{"formula": "intermetallic Sc3Co6CdIn2", "sg": "C2/m", "xc": "GGA-PBEsol", "E_form [eV/atom]": -0.17}
{"formula": "intermetallic Mn3Pd", "sg": "Pm-3m", "xc": "optB88-vdW", "remark": "doubtful: it includes the strain energy of another functional's geometry", "E_form [eV/atom]": 0.19}
{"formula": "TaZrC2 (tantalum zirconium carbide)", "sg": "R3m", "xc": "BEEF-vdW", "remark": "doubtful: it includes the strain energy of another functional's geometry", "E_form [eV/atom]": -0.55}
{"formula": "La2Zr2O5Te2", "sg": "I4/mmm", "xc": "MACE-MPA-0+D3(BJ) (machine-learned potential)", "remark": "doubtful: it relaxed to a cell whose proportions differ from the given one's by over 8%", "E_form [eV/atom]": -2.97}
{"formula": "KCdSbCl6", "sg": "P312", "xc": "PBEsol+D3(BJ)", "E_form [eV/atom]": -1.32}
{"formula": "Ti4NiCu", "sg": "P4/mmm", "xc": "GGA-PBEsol", "E_form [eV/atom]": -0.22}
{"formula": "intermetallic VFe5", "sg": "Cmmm", "xc": "GGA-PBEsol", "E_form [eV/atom]": -0.04}
{"formula": "scandium orthoniobate", "sg": "C2/m", "xc": "SCAN+rVV10", "remark": "doubtful: it includes the strain energy of another functional's geometry", "E_form [eV/atom]": -3.44}
{"formula": "Zr3STe5", "sg": "P3m1", "xc": "HSE", "remark": "doubtful: it includes the strain energy of another functional's geometry", "E_form [eV/atom]": -1.16}
{"formula": "intermetallic AuCu7", "sg": "Fm-3m", "xc": "PET-OMat-S (machine-learned potential)", "E_form [eV/atom]": 0.00}
{"formula": "intermetallic Y2Rh4Al3Ga", "sg": "Amm2", "xc": "rSCAN", "remark": "doubtful: it includes the strain energy of another functional's geometry", "E_form [eV/atom]": -0.94}
{"formula": "NaCuC2", "sg": "P4/mmm", "xc": "r²SCAN", "E_form [eV/atom]": 0.22}
{"formula": "CaLa2Mg", "sg": "P4mm", "xc": "DFT-LDA", "remark": "doubtful: it includes the strain energy of another functional's geometry", "E_form [eV/atom]": 0.02}
{"formula": "La3O4Br", "sg": "P4/mmm", "xc": "GGA-PBEsol", "E_form [eV/atom]": -3.31}
{"formula": "BaPbBiTaO6", "sg": "Cm", "xc": "DFT-LDA", "E_form [eV/atom]": -2.51}
{"formula": "In2Sb2TeSe5", "sg": "Pm", "xc": "BEEF-vdW", "E_form [eV/atom]": -0.33}